Simulation summary

PET-OMat-S (machine-learned potential) predicts that orthorhombic RhLaSi2 in Cmcm (remark: without LO-TO splitting) has a highest optical phonon frequency at Γ of 347 cm-1.
PBEsol predicts that the point defect Ag_Pd in triclinic Cu13Pd2 in P-1 (1 of 4 replaced) has a N(E) within ~0.4 eV of E_F of 0.315 states/eV per atom.
r2SCAN gives hexagonal RuZr6Se2 in P-62m a theoretical energy gap of 0.0 eV.
r2SCAN+rVV10 gives the neutral point defect V_F in rhombohedral OsCdF6 in R-3 (32-atom cell, chemical potentials of the pure elements) (remark: doubtful: it includes the strain energy of another functional's geometry) a defect formation enthalpy ΔH_f of 3.8 eV.